crystal & symmetry & case & method & remark & result \\
\hline
monoclinic Ga4 In4 S1 Se1 Te6 & Pm & - & BEEF-vdW & - & density of states within about 0.4 eV of the Fermi level 0.395 states/eV per atom \\
Ba$_{7}$Sb$_{3}$N$_{2}$ & I4/mmm, No. 139 & at 4.5 GPa & r2SCAN & - & density of states within about 0.4 eV of the Fermi level 0.468 states/eV per atom \\
LaMnRuP$_{2}$ & F222, No. 22 & - & r2SCAN & - & density of states within about 0.4 eV of the Fermi level 0.612 states/eV per atom; energy relative to the I-4m2 order -20.00 meV/atom \\
Cm$_{3}$CdO$_{4}$ & R$\bar{3}$m, No. 166 & - & LDA (VWN) & doubtful & density of states within about 0.4 eV of the Fermi level 0.646 states/eV per atom \\
NbW$_{2}$Al & P4/mmm, No. 123 & P4/mmm order with 67% unlike pairs & PBEsol & - & density of states within about 0.4 eV of the Fermi level 0.753 states/eV per atom; energy relative to the I4/mmm order -64.47 meV/atom \\
USSe & Pnma, No. 62 & +1% uniaxial strain along [100] & rVV10 & - & density of states within about 0.4 eV of the Fermi level 1.402 states/eV per atom; spin polarisation near the Fermi level 96.96 %; largest spin moment on one atom 1.919 μB \\
SnAu$_{2}$H$_{8}$ & P$\bar{1}$, No. 2 & - & r²SCAN-L & doubtful: the average over energy may be far from the value at the Fermi level itself, and can even change the other way & density of states within about 0.4 eV of the Fermi level 0.036 states/eV per atom \\
PdSiP$_{2}$ & Ima2, No. 46 & on the lattice of NiSiP2 & r2SCAN & - & density of states within about 0.4 eV of the Fermi level 0.288 states/eV per atom \\
LaCuN$_{3}$ & R$\bar{3}$m, No. 166 & on the lattice of LaCuO3 & LAK & - & density of states within about 0.4 eV of the Fermi level 0.668 states/eV per atom \\
TaRuW$_{2}$Mo$_{2}$ & I4/mmm, No. 139 & on the lattice of TaTiW2Mo2 & HSE06 & - & density of states within about 0.4 eV of the Fermi level 0.722 states/eV per atom \\
La2Pt & Pnma & - & r2SCAN & - & density of states within about 0.4 eV of the Fermi level 0.947 states/eV per atom \\
CdSnSb2 & Amm2 & - & r2SCAN & - & density of states within about 0.4 eV of the Fermi level 0.206 states/eV per atom; energy relative to the I-42d order 50.49 meV/atom \\